[rev-vdW-DF2] Al(N(CH3)2)2(acac) adsorbed on Al/Cu-terminated θ-CuAl2(101), acac: acetylacetonate: maximum Al–N bond distance in the adsorbate = 2.10 Å, maximum C–N bond distance in the adsorbate = 1.49 Å